gaseous Zr(MeCp)2(OMe), name: methoxobis(methylcyclopentadienyl)zirconium | r2SCAN-D4//ωB97X-D3(BJ) (remark: not checked against measurements) | vertical ionization energy 5.51 eV | adiabatic ionization energy 5.47 eV
ZnO (zinc monoxide) (space group P63mc), slip by 1/3[-12-10] on the (10-10) plane, cut between planes with d = 1.87 Å, electron carrier density 2×10²⁰ cm⁻³ | HSE06 on r2SCAN geometries (remark: not checked against measurements) | unstable stacking fault energy (relaxed only along the normal) 1203 mJ/m²